{"formula": "Zn3HgSe4", "sg": "Cm", "xc": "DFT-r2SCAN", "mean electron mass [electron masses]": 0.09}
{"formula": "Al3 As1 P2", "sg": "P4̄m2", "xc": "DFT-r2SCAN", "mean electron mass [electron masses]": 0.31}
{"formula": "Ag1 C4 K3 N4", "sg": "R3c", "xc": "DFT-PBEsol", "mean electron mass [electron masses]": 4.77}
{"formula": "Cs2InAs", "sg": "Amm2", "xc": "DFT-r2SCAN", "remark": "doubtful", "mean electron mass [electron masses]": 0.86}
{"formula": "ordered Ge₀.₄Sn₀.₆S₀.₈Se₁.₂", "sg": "P3m1", "xc": "r2SCAN+D3(BJ)", "remark": "doubtful: the gap is so narrow that the bands may be inverted", "mean electron mass [electron masses]": 0.53}
{"formula": "H1 Te1 Y1", "sg": "C2/m", "xc": "r2SCAN+rVV10", "remark": "doubtful", "mean electron mass [electron masses]": 1.39}
{"formula": "ordered In₀.₂₅Ga₀.₂₅Al₀.₅As₀.₂₅P₀.₂₅Sb₀.₅", "sg": "P1", "xc": "SCAN+rVV10", "remark": "doubtful", "mean electron mass [electron masses]": 0.15}
{"formula": "Ge1 Mg1 O8 P2", "sg": "C2/m", "xc": "revTPSS", "mean electron mass [electron masses]": 0.55}
{"formula": "ordered Mg₀.₄Zn₀.₆S₀.₆Te₀.₄", "sg": "R3m", "xc": "DFT-r2SCAN", "mean electron mass [electron masses]": 0.20}
{"formula": "Al1 Li2 O4 Sc1", "sg": "I4̄2m", "xc": "DFT-r2SCAN", "remark": "doubtful: two programs disagree under PBEsol", "mean electron mass [electron masses]": 0.94}
{"formula": "AlPOSe3", "sg": "P1", "xc": "OFR2", "remark": "doubtful", "mean electron mass [electron masses]": 1.11}
{"formula": "Al1 Cl6 Rb1", "sg": "P1", "xc": "vdW-DF3-opt1", "remark": "doubtful", "mean electron mass [electron masses]": 3.08}
{"formula": "Ba2GaO3Br", "sg": "P4/nmm", "xc": "GAM", "mean electron mass [electron masses]": 0.36}
{"formula": "ordered Mg₀.₈Zn₀.₂S", "sg": "I4̄m2", "xc": "SCAN+rVV10", "mean electron mass [electron masses]": 0.26}
{"formula": "ordered Mg₀.₅Hg₀.₅S", "sg": "P3m1", "xc": "TASK", "mean electron mass [electron masses]": 0.22}
{"formula": "ordered Y₂Se₀.₅S₂.₅", "sg": "Cm", "xc": "DFT-r2SCAN", "mean electron mass [electron masses]": 0.45}
{"formula": "RbKNaP", "sg": "F-43m", "xc": "DFT-PBEsol", "mean electron mass [electron masses]": 0.13}
{"formula": "KLaAg2I6", "sg": "R3", "xc": "TASK", "mean electron mass [electron masses]": 2.01}
{"formula": "CaMgAgAlS4", "sg": "I-4", "xc": "DFT-PBEsol", "mean electron mass [electron masses]": 0.25}
{"formula": "Bi1 Ge2 Sb1 Se6", "sg": "R3", "xc": "HSE06+D3(BJ)", "mean electron mass [electron masses]": 0.12}
{"formula": "Cd1 F6 Si1", "sg": "R3̄", "xc": "DFT-r2SCAN", "mean electron mass [electron masses]": 0.60}
{"formula": "Ca3 Mo1 O6", "sg": "R3̄", "xc": "HSE12s", "mean electron mass [electron masses]": 1.73}
{"formula": "Ca5STe4", "sg": "I-4m2", "xc": "DFT-PBEsol", "mean electron mass [electron masses]": 0.35}
{"formula": "titanium orthosilicate", "sg": "Cmmm", "xc": "DFT-r2SCAN", "mean electron mass [electron masses]": 0.92}
{"formula": "calcium pyroniobate", "sg": "Cmc2₁", "xc": "DFT-PBEsol", "remark": "doubtful", "mean electron mass [electron masses]": 1.34}
{"formula": "LaBiAl2O6", "sg": "I4mm", "xc": "r2SCAN+D3(BJ)-ATM", "mean electron mass [electron masses]": 0.34}
{"formula": "Br1 O1 Sr1", "sg": "C2/m", "xc": "r2SCAN+D3(BJ)", "remark": "doubtful", "mean electron mass [electron masses]": 1.72}
{"formula": "Cs2 H1 Rb1 Te1", "sg": "P4/mmm", "xc": "DFT-r2SCAN", "mean electron mass [electron masses]": 0.43}
{"formula": "ordered BaLaCuS₂Te₀.₅Se₀.₅", "sg": "Amm2", "xc": "DFT-r2SCAN", "mean electron mass [electron masses]": 0.73}
{"formula": "ordered Ga₀.₈Al₀.₂As₀.₄Sb₀.₆", "sg": "Cm", "xc": "r2SCAN+rVV10", "mean electron mass [electron masses]": 0.05}
{"formula": "Ag4 O1 Se1", "sg": "P4mm", "xc": "SCAN+rVV10", "mean electron mass [electron masses]": 0.18}
{"formula": "GaAl3SbAs3", "sg": "Pmm2", "xc": "DFT-HSE06", "mean electron mass [electron masses]": 0.20}